First-principles data

Task: estimate the r2SCAN result for AgScSnS<sub>3</sub> (Cmcm).
Answer: bulk over shear modulus 1.95, longitudinal sound speed 4.13 km/s, transverse sound speed 2.28 km/s, mean sound speed 2.54 km/s, Debye temperature 268 K and minimum lattice thermal conductivity 0.61 W/(m K)

Q: What does r2SCAN+rVV10 give for C<sub>3</sub>H<sub>4</sub>KN<sub>7</sub>O (P2<sub>1</sub>)?
A: The bulk over shear modulus is 2.07, the longitudinal sound speed is 4.54 km/s, the transverse sound speed is 2.46 km/s, the mean sound speed is 2.75 km/s, the Debye temperature is 373 K and the minimum lattice thermal conductivity is 1.1 W/(m K).